r2SCAN molecular dynamics predicts that one impact of a neutral 25 eV Ar atom on (100)-oriented Ge slab with a 2×1 reconstruction and every dimer atom singly terminated by Cl (normal incidence at 0 K, aimed 0.1 Å off the highest Ge, the path missing an Cl 2.0 Å above the top by 0.70 Å and a top-level Ge by 0.10 Å, z measured downward from the host's highest atom, negative above it) (remark: one trajectory, not a mean) has a projectile kinetic energy at 41.6 fs of 5.10 eV, a projectile kinetic energy at 57 fs of 2.04 eV, a projectile kinetic energy at 92.3 fs of 0.56 eV, a projectile kinetic energy at 128.6 fs of 0.69 eV, a projectile kinetic energy at 209.6 fs of 0.33 eV and a projectile kinetic energy at 251.6 fs of 0.34 eV.